{"formula": "Al1 Ga1 Sb2", "sg": "P-4m2", "case": "Be_Ga defect, an ordered alloy, with the pure elements as reservoirs", "xc": "rev-vdW-DF2 with HSE06 band edges", "remark": "not checked against measurements", "midgap formation energy [eV]": 0.35, "favored charge state for the Fermi level at the gap center [e]": -1}